Task: estimate the r2SCAN meta-GGA result for MnCo3Ga4 in P4/mmm.
Answer: electric field gradient V_zz at Mn 2.80 ×10²¹ V/m², electric field gradient asymmetry η at the manganese nucleus 0.00, Mn NQCC (absolute value) 22.4 MHz and highest Mn NQR frequency 6.71 MHz

Task: estimate the r2SCAN meta-GGA result for Sc3Mg3Pt2 in P-62m.
Answer: electric field gradient V_zz at Sc 4.69 ×10²¹ V/m², electric field gradient asymmetry η at the scandium nucleus 0.33, Sc NQCC (absolute value) 24.9 MHz, highest Sc NQR frequency 5.28 MHz, electric field gradient V_zz at Mg -1.62 ×10²¹ V/m² and electric field gradient asymmetry η at the magnesium nucleus 0.89

Task: estimate the r²SCAN+rVV10 result for Sr2YGaTe5 in Cmc2_1.
Answer: electric field gradient V_zz at Y -0.99 ×10²¹ V/m², electric field gradient asymmetry η at the yttrium nucleus 0.80, electric field gradient V_zz at Ga -3.85 ×10²¹ V/m², electric field gradient asymmetry η at the gallium nucleus 0.50, Ga NQCC (absolute value) 15.9 MHz and highest Ga NQR frequency 8.29 MHz

Task: estimate the r2SCAN meta-GGA result for KLiYF5 in P2_1/c.
Answer: electric field gradient V_zz at K -1.15 ×10²¹ V/m², electric field gradient asymmetry η at the potassium nucleus 0.70, K NQCC (absolute value) 1.68 MHz, highest K NQR frequency 0.904 MHz, electric field gradient V_zz at Li 0.08 ×10²¹ V/m² and electric field gradient asymmetry η at the lithium nucleus 0.63

Q: What does r2SCAN meta-GGA give for MgGaAlGe in R3m?
A: The electric field gradient V_zz at Mg is -0.90 ×10²¹ V/m², the electric field gradient asymmetry η at the magnesium nucleus is 0.00, the Mg NQCC (absolute value) is 4.32 MHz, the highest Mg NQR frequency is 1.30 MHz, the electric field gradient V_zz at Ga is -3.96 ×10²¹ V/m² and the electric field gradient asymmetry η at the gallium nucleus is 0.00.

Task: estimate the r2SCAN meta-GGA result for V3Mo2Ru in P4/mmm.
Answer: electric field gradient V_zz at Mo 2.51 ×10²¹ V/m², electric field gradient asymmetry η at the molybdenum nucleus 0.00, Mo NQCC (absolute value) 1.33 MHz, highest Mo NQR frequency 0.400 MHz, electric field gradient V_zz at Ru -4.97 ×10²¹ V/m² and electric field gradient asymmetry η at the ruthenium nucleus 0.00

Task: estimate the r2SCAN meta-GGA result for LiTaO3 in Cmcm.
Answer: electric field gradient V_zz at Ta 5.07 ×10²¹ V/m², electric field gradient asymmetry η at the tantalum nucleus 0.80, Ta NQCC (absolute value) 389 MHz and highest Ta NQR frequency 77.6 MHz

Task: estimate the r2SCAN meta-GGA result for Ce2Ni21B6 in Fm-3m.
Answer: electric field gradient V_zz at Ce 0.00 ×10²¹ V/m², electric field gradient V_zz at B 0.26 ×10²¹ V/m², electric field gradient asymmetry η at the boron nucleus 0.00, B NQCC (absolute value) 0.257 MHz and highest B NQR frequency 0.128 MHz

Q: What does r2SCAN meta-GGA give for Hf6CuBi2 in P-62m?
A: The electric field gradient V_zz at Cu is -2.40 ×10²¹ V/m², the electric field gradient asymmetry η at the copper nucleus is 0.00, the Cu NQCC (absolute value) is 12.8 MHz, the highest Cu NQR frequency is 6.38 MHz, the electric field gradient V_zz at Bi is 2.71 ×10²¹ V/m² and the electric field gradient asymmetry η at the bismuth nucleus is 0.00.

Q: What does r2SCAN meta-GGA give for TlReF6 in C2/m?
A: The electric field gradient V_zz at Tl is -3.64 ×10²¹ V/m², the electric field gradient asymmetry η at the thallium nucleus is 0.43, the electric field gradient V_zz at Re is -29.7 ×10²¹ V/m², the electric field gradient asymmetry η at the rhenium nucleus is 0.02, the Re NQCC (absolute value) is 1394 MHz and the highest Re NQR frequency is 418 MHz.

Q: What does r2SCAN meta-GGA give for Ba2CuAu2 in C2/m?
A: The electric field gradient V_zz at Cu is 5.33 ×10²¹ V/m², the electric field gradient asymmetry η at the copper nucleus is 0.14, the Cu NQCC (absolute value) is 28.4 MHz and the highest Cu NQR frequency is 14.2 MHz.

Q: What does r2SCAN meta-GGA give for CdZnO2 in Pmn21?
A: The electric field gradient V_zz at Cd is 2.78 ×10²¹ V/m², the electric field gradient asymmetry η at the cadmium nucleus is 0.81, the electric field gradient V_zz at Zn is 1.06 ×10²¹ V/m², the electric field gradient asymmetry η at the zinc nucleus is 0.38, the Zn NQCC (absolute value) is 3.11 MHz and the highest Zn NQR frequency is 0.909 MHz.

Q: What does r2SCAN meta-GGA give for V4W3Ru in Pmmm?
A: The electric field gradient V_zz at Ru is 6.55 ×10²¹ V/m², the electric field gradient asymmetry η at the ruthenium nucleus is 0.21, the Ru NQCC (absolute value) is 72.9 MHz and the highest Ru NQR frequency is 21.7 MHz.

Task: estimate the r²SCAN+rVV10 result for Zr2TeSe2 in Immm.
Answer: electric field gradient V_zz at Se 0.54 ×10²¹ V/m² and electric field gradient asymmetry η at the selenium nucleus 0.21

Task: estimate the r2SCAN meta-GGA result for PbLa2S4 in I-42d.
Answer: electric field gradient V_zz at Pb 14.0 ×10²¹ V/m², electric field gradient asymmetry η at the lead nucleus 0.00, electric field gradient V_zz at La 7.98 ×10²¹ V/m², electric field gradient asymmetry η at the lanthanum nucleus 0.57, La NQCC (absolute value) 39.7 MHz and highest La NQR frequency 8.22 MHz

Task: estimate the r²SCAN+rVV10 result for CsTlAgCl3 in P2_1/m.
Answer: electric field gradient V_zz at Cs -2.68 ×10²¹ V/m², electric field gradient asymmetry η at the cesium nucleus 0.18, Cs NQCC (absolute value) 0.222 MHz, highest Cs NQR frequency 0.048 MHz, electric field gradient V_zz at Tl -4.77 ×10²¹ V/m² and electric field gradient asymmetry η at the thallium nucleus 0.12